Formula & Space group & Theory & Result \\
\hline
triclinic C$_{24}$H$_{46}$Cl$_{2}$P$_{2}$Pd & P$\bar{1}$ & r2SCAN+rVV10 & palladium 4d occupation number per atom 9.0; DOS-weighted average of E − E$_{VBM}$ over occupied Pd 4d states -1.63 eV; carbon 2p occupation number per atom 3.3; phosphorus 3p occupation number per atom 2.9; hydrogen 1s occupation number per atom 0.7; DOS-weighted average of E − E$_{VBM}$ over occupied H 1s states -4.65 eV \\
orthorhombic Cs$_{2}$Mn$_{3}$Se$_{4}$ & Ibam & r2SCAN+rVV10 & electron effective mass m$_{n}$* (density of states) 3.8 m_e; effective density of states in the conduction band at room temperature 1.9e+20 cm^-3; gap to the next-higher conduction band in the same spin channel 0.02 eV; hole mass 4.2 m_e; valence-band density-of-states effective mass 8.2 m_e; 300 K effective density of valence-band states N$_{V}$ 5.8e+20 cm^-3 \\
tetragonal La$_{4}$RhIn$_{3}$ & P4/mmm & r2SCAN & atomic volume 28.7 Å³/atom \\
orthorhombic Sr$_{2}$IrPtAl$_{4}$ & Amm2 & r2SCAN & N(E$_{F}$) with SOC 0.45 per eV per atom \\
tetragonal Nb$_{5}$Mo$_{4}$ & I4/mmm & r2SCAN & interband part of Im ε(ω) at a photon energy of 3 eV 20; interband part of Im ε(ω) at a photon energy of 5 eV 20 \\
tetragonal TiPd$_{3}$Zn$_{2}$ & P4/mmm & r2SCAN & interband part of Im ε(ω) at a photon energy of 3 eV 16; interband part of Im ε(ω) at a photon energy of 5 eV 7.5 \\
monoclinic HfZr$_{2}$NbN$_{4}$ & P2/m & r2SCAN & nitrogen 2p occupation number per atom 4.1; occupied N 2p band centre relative to E$_{F}$ -5.67 eV \\
L12 YPt$_{3}$ & - & r2SCAN & plasma frequency 5.00 eV; Fermi velocity v$_{F}$ (rms) 4.75 ×10⁵ m/s; product of electrical resistivity ρ and carrier mean free path λ 10.9 ×10⁻¹⁶ Ω m² \\